Calculated properties

thermal ALD of RuAl on Al/Ru-terminated RuAl(110) from Ru(acac)2(CO)2, then Al(C2H5)3, doses: 10 Pa for 2 s then 100 Pa for 10 s, with 5 s purges, acac: acetylacetonate | a mean-field microkinetic model on optB88-vdW//rev-vdW-DF2 (worse than guessing on published processes) (remark: this model missed its lab check; the model has no sink for the precursor's carbon, so any that stays limits growth; no growth of RuAl, with solid Al2O3 favoured; that may be false, as this functional puts deposition too far uphill) | net per-cycle Al growth at 200 °C 0.028 atoms/nm² | net per-cycle Ru growth at 200 °C 0.00 atoms/nm²
rock-salt MgO with 1 Al for Mg and 1 N for O in 16 formula units, lowest arrangement found, stress-free, space group I4mm, pseudocubic axes a ≤ b ≤ c, single domain at 0 K and fixed strain | LDA (remark: the same calculation in r2SCAN+rVV10 missed its lab check; r2SCAN+rVV10 misses the rise in permittivity seen in real (Be,Mg)O films) | average static dielectric constant 10.6 | a-axis static dielectric constant 10.4 | static dielectric tensor component ε_bb 10.7 | static ε_r along c 10.7
β-Si3N4(0001) surface with 6.0 NH2/nm² and 6.0 NH/nm², reaction N-H* + GeMe4 → N-GeMe3* + CH4 (first ligand exchange), slab area 1.50 nm² per cell | HSE06-D3(BJ)//r2SCAN+rVV10 with a ωB97M-V cluster correction (remark: not checked against measurements) | adsorption energy E_ads of the reactant (negative = exothermic) -0.48 eV | ΔE_rxn (separated reactants → separated products) -0.70 eV | reaction energy from isolated reactants to adsorbed products (before desorption) -0.85 eV | energy change on desorption of the product molecule (adsorbed → gas) 0.15 eV
surface-fluorinated monoclinic HfO2(-111) (F coverage: 18.3 atoms/nm²), ligand transfer F* + B(OCH3)3 → OCH3* + BF(OCH3)2, which hands OCH3 to a top Hf atom (originally bonded to 5 F and 3 O), 1.31 nm^2 surface supercell | transition-state theory on RPBE//r2SCAN+rVV10 (remark: r2SCAN+rVV10 missed its lab check on barriers; a higher saddle may lie on the way; the barrier may be largely the molecule's release from another site; the starting site has a lower form; the surface is metastable, as it has a lower form) | log10 of the rate in s⁻¹ at which a free site reacts over the barrier with the gas at 1 Torr, 150 °C -18.6 | log10 of the rate in s⁻¹ at which a free site reacts over the barrier with the gas at 1 Torr, 250 °C -15.2 | log10 of the rate in s⁻¹ at which a free site reacts over the barrier with the gas at 1 Torr, 350 °C -12.8
second transition state in the aqueous cleavage of the Si-O bond of SiF3-OHf(OH)3 (a cluster model of a silicate of Hf) by HF2⁻, 3 further explicit waters, etchant at 1 mol/L, associative path; at this point: Si-F forms and H transfer | ωB97M-V/SMD//B3LYP-D4 | Si-O WBO (bond to leaving group) 0.73 | IAO charge on the central Si atom 1.99 e | IAO partial charge of the leaving oxygen atom -0.96 e | Wiberg index for the partially formed Si-F bond 0.12
otherwise clean GaAs(110), reaction C2H5* → C2H5(g) (desorption of a radical) at a surface Ga atom, a neighbouring As bears nothing, 1.35 nm² cell | RPBE//r2SCAN+rVV10 (remark: not checked against measurements) | E_des 0.71 eV
ligand redistribution Ta(CH3)Cl4(g) + Al(CH3)3(g) → Ta(CH3)2Cl3(g) + Al(CH3)2Cl(g) | collision-limit rate theory on ωB97M-V//ωB97X-D3(BJ) (remark: not checked against measurements; no saddle was found, and the real rate may be far lower) | log10 of an upper limit on the rate constant (cm³ molecule⁻¹ s⁻¹) at 100 °C in the high-pressure limit -9.5 | log10 of an upper limit on the rate constant (cm³ molecule⁻¹ s⁻¹) at 200 °C in the high-pressure limit -9.5 | log10 of an upper limit on the rate constant (cm³ molecule⁻¹ s⁻¹) at 300 °C in the high-pressure limit -9.4 | log10 of an upper limit on the rate constant (cm³ molecule⁻¹ s⁻¹) at 400 °C in the high-pressure limit -9.4
oxidative addition of CH3CH2I to Rh(hfac)(CO)2 in the gas phase, giving Rh(C2H5)(hfac)I(CO)2, hfac: hexafluoroacetylacetonate | r2SCAN-D4//ωB97X-D3(BJ) (remark: the same calculation in ωB97M-V missed its lab check on transition metals' reaction enthalpies) | enthalpy change of the reaction at 298 K -27.4 kJ mol⁻¹